{"formula": "CrW3C2N2", "sg": "Fmm2", "case": "+1.2% biaxial strain in the (001) plane", "xc": "SevenNet-0 (machine-learned potential)", "mean atomic volume [Å^3/atom]": 10.2}
{"formula": "Sr₂TiZrO₆", "sg": "P4/mcc", "xc": "rigid-ion Morse (force field)", "mean atomic volume [Å^3/atom]": 13.1}
{"formula": "BaSnO2", "sg": "P4mm", "xc": "rev-vdW-DF2", "second-order elastic constant C13 [GPa]": 49.18, "second-order elastic constant C33 [GPa]": 52.55, "second-order elastic constant C44 [GPa]": 36.31, "Poisson's ratio (Hill)": 0.305}
{"formula": "Sb₂Te₃", "sg": "R-3m", "case": "+1% biaxial strain in the (0001) plane, other dimensions held", "xc": "PBE+D3", "computed band gap E_g [eV]": 0.00, "lab value": "unstrained Sb2Te3 (R-3m): band gap = 0.3 eV (300 K)"}
{"formula": "YFeNi₄N₈", "sg": "F-43m", "xc": "GGA-PBE", "D_calc [g/cm^3]": 5.747, "mean nearest-neighbour distance [angstrom]": 1.864, "a-axis lattice constant [angstrom]": 8.282, "average nearest-neighbor distance at the 4-coordinate N site [angstrom]": 1.976}
{"formula": "In₈Te₃Se₃S₂", "sg": "Pm", "xc": "PBE+D3(BJ)", "electron effective mass m* [m_0]": 0.08}
{"formula": "Sn₂CGe", "sg": "P-4m2", "case": "at 4 GPa", "xc": "r²SCAN", "mean atomic volume [Å^3/atom]": 20.9}
{"formula": "Ga₄Se₃S", "sg": "P3m1", "xc": "r2SCAN+D3(BJ)", "E_form [eV atom⁻¹]": -0.71}
{"formula": "MoP", "sg": "P-6m2", "case": "+2.4% biaxial strain in the (0001) plane, other dimensions held", "xc": "GGA-PBE", "average DOS within approximately ±0.2 eV of the Fermi level [states/eV per atom]": 0.468, "mean carrier speed at the Fermi energy [10⁵ m/s]": 5.372, "total energy per atom referenced to zero strain [meV/atom]": 22.13, "average in-plane stress (tensile positive) [GPa]": 9.909}
{"formula": "NbWO₄", "sg": "I-4m2", "case": "+2.25% uniaxial strain along [100], other dimensions held", "xc": "DFT-LDA", "average DOS within approximately ±0.2 eV of the Fermi level [states/eV per atom]": 0.238, "total energy per atom referenced to zero strain [meV/atom]": 12.22, "uniaxial stress (+ tensile, − compressive) [GPa]": 15.82}
{"formula": "La₂RuGaO₆", "sg": "P4/mmm", "case": "at 3 GPa", "xc": "GGA-PBEsol", "mean atomic volume [Å^3/atom]": 11.7}
{"formula": "In₂Ga₂P₃As", "sg": "R3m", "xc": "r²SCAN", "E_form [eV atom⁻¹]": -0.38}
{"formula": "HfWNb₂N₄", "sg": "P2/m", "xc": "PET-OMat-S (machine-learned potential)", "Hill shear modulus [GPa]": 82.67, "Hill Young's modulus E_H [GPa]": 226.4, "Poisson's ratio (Hill)": 0.369, "longitudinal sound speed in the polycrystalline material [km s⁻¹]": 5.917, "transverse elastic wave velocity in the polycrystal [km s⁻¹]": 2.695, "Debye temperature Θ_D from the average sound velocity [K]": 406.5}
{"formula": "Rh2O3(II)-type In₂O₃", "xc": "r²SCAN", "remark": "doubtful: it includes the strain energy of another functional's geometry", "E_form [eV atom⁻¹]": -1.83, "lab value": "In2O3 (bixbyite, Ia-3): formation enthalpy = -926 kJ/mol, or -1.92 eV/atom"}
{"formula": "Zr₂SiN₄", "sg": "Fd-3m", "xc": "r²SCAN", "D_calc [g/cm^3]": 5.351, "mean nearest-neighbour distance [angstrom]": 1.937, "a-axis lattice constant [angstrom]": 8.714, "average nearest-neighbor distance at the 6-coordinate Zr site [angstrom]": 2.214}
{"formula": "Ag₂GeS₃", "sg": "Cc", "xc": "GGA-PBEsol", "E_form [eV atom⁻¹]": -0.23, "lab value": "Ag2GeS3 (Cmc21): formation enthalpy = -198 kJ/mol (298 K, EMF)"}
{"formula": "TmYAg₂", "sg": "Fm-3m", "case": "+1.5% biaxial strain in the (111) plane", "xc": "MACE-MPA-0 (machine-learned potential)", "mean atomic volume [Å^3/atom]": 24.3}
{"formula": "Cu₂InGaO₄", "sg": "P-6m2", "case": "+1.5% uniaxial strain along [0001]", "xc": "SevenNet-l3i5+D3(BJ) (machine-learned potential)", "total energy per atom referenced to zero strain [meV/atom]": 2.815, "uniaxial stress (+ tensile, − compressive) [GPa]": 4.849}
{"formula": "Sn₂GeSiO₈", "sg": "C2", "xc": "GGA-PBEsol", "shortest O nearest-neighbour distance [angstrom]": 1.639, "longest O–X distance (X = first-shell neighbor) [angstrom]": 1.967}
{"formula": "V₄CN₃", "sg": "Cmmm", "xc": "GGA-PBEsol", "average DOS within approximately ±0.2 eV of the Fermi level [states/eV per atom]": 0.746}
{"formula": "CuGe₂", "sg": "Fmmm", "xc": "GGA-PBEsol", "D_calc [g/cm^3]": 7.373, "mean nearest-neighbour distance [angstrom]": 2.597, "a-axis lattice constant [angstrom]": 5.056, "b-axis length [angstrom]": 8.577, "lattice parameter c [angstrom]": 8.676, "average nearest-neighbor distance at the 10-coordinate Cu site [angstrom]": 2.610}
{"formula": "MgCdS₂", "sg": "R3m", "case": "+3% biaxial strain in the (10-10) plane, other dimensions held", "xc": "GGA-PBE", "total energy per atom referenced to zero strain [meV/atom]": 16.37, "average in-plane stress (tensile positive) [GPa]": 3.255}
{"formula": "GdTaO₄", "sg": "P2/c", "case": "+3% biaxial strain in the (100) plane", "xc": "GGA-PBEsol", "highest spin magnetic moment among all atomic sites [μ_B]": 6.786, "total energy per atom referenced to zero strain [meV/atom]": 16.49, "average in-plane stress (tensile positive) [GPa]": 6.996}
{"formula": "TiCoSi", "sg": "P-62m", "case": "-1.5% uniaxial strain along [0001]", "xc": "DFT-LDA", "computed band gap E_g [eV]": 0.00}